r²SCAN predicts that diffusion of interstitial F in hexagonal Ta2AlC in P6_3/mmc, No. 194 (highest-lying saddle configuration for diffusion in 3D, fluorine neighboured by 3 Ta and 3 C, host carbon dislodged from lattice sites) has a shortest F-Ta distance of 2.06 Å, a shortest F-C distance of 2.21 Å and a distance of F from the nearest ideal C site (a vacated one) of 0.72 Å.